## GeSiC2 (space group P-6m2), -0.5% uniaxial strain along [0001]
PBE+D3(BJ) results
remark: without LO-TO splitting
highest phonon wavenumber at q = 0 (without LO–TO splitting): 921 cm^-1

## tetragonal Co4Hf4Si7 (space group I4/mmm), biaxial ε∥ = -1%, (001) plane
DFT (PBE) results
volume per atom: 13.7 Å^3/atom

## InAl2Bi3 (space group P3m1)
hybrid DFT (HSE06) results
calculated E_gap: 0.00 eV

## rhombohedral Hf2ZrCN (space group R3m), biaxial ε∥ = -0.5%, (0001) plane
DFT (r2SCAN) results
lattice strain perpendicular to the (0001) planes: 0.236 %

## cubic La3YAl4O12 (space group Im-3m), 3 GPa
DFT (PBEsol) results
minimum optical phonon frequency ω_min at the Γ point (imaginary modes negative): -137.9 cm^-1

## cubic K2AgAlCl6 (space group Fm-3m), +1.6% (001) biaxial strain, out-of-plane dimension fixed
GLLB-SC results
electron band mass: 0.36 m0

## monoclinic Pb2ZrGeN4 (space group Cm), biaxial ε∥ = -1%, (100) plane
DFT (PBEsol) results
lattice parameter a: 9.687 angstrom
cell length b: 5.870 angstrom
lattice constant c: 5.354 angstrom
ρ_calc: 8.205 g/cm3
average distance from each atom to its closest neighbor: 2.003 angstrom
shortest N–neighbor distance in the first coordination shell: 1.834 angstrom

## cubic lithium antimonide (Li3Sb) (space group Fm-3m), using the Li3Bi cell parameters
HSE06@PBE results
calculated E_gap: 1.15 eV
expt.: unstrained Li3Sb (β, Fm-3m): band gap 1.25 eV

## Cd3Br4Cl2 (space group P-1), -2.4% biaxial strain in the (100) plane
rev-vdW-DF2 results
calculated E_gap: 2.78 eV

## monoclinic In2Ag3Bi2 (space group C2/m), using the In2Ag3Sn2 cell parameters
DFT (LDA) results
electronic density of states near the Fermi level (within about 0.2 eV): 0.324 states/eV per atom

## ordered In0.5Ga0.5S, nanosheet, using the InGaSe2 cell parameters
DFT (LDA) results
calculated min. direct gap: 1.418 eV

## trigonal cuprous aluminate (CuAlO2) (space group P3m1)
DFT (LDA) results
remark: doubtful: it includes the strain energy of another functional's geometry
E_form: -1.84 eV atom⁻¹